When orthorhombic Sc4GaAlO (Cmcm) is calculated with DFT (r2SCAN), the intensity reflection coefficient at 450 nm is 48 %, the intensity reflection coefficient at 550 nm is 46 %, the intensity reflection coefficient at 633 nm is 52 % and the intensity reflection coefficient at 650 nm is 52 %.
When tetragonal Sr2CuZn4Si3 (P-4m2) is calculated with DFT (r2SCAN), the intensity reflection coefficient at 450 nm is 51 %, the intensity reflection coefficient at 550 nm is 49 %, the intensity reflection coefficient at 633 nm is 45 % and the intensity reflection coefficient at 650 nm is 44 %.